- Sc6InSn (P4/mmm): r²SCAN Fermi-level density of states g(E_F) in the presence of SOC 0.68 per eV per atom
- Ba1 La2 Mn1 Se5 (I4/mcm, #140): r²SCAN+rVV10 average spin moment per Mn atom including induced moments 5 Bohr magnetons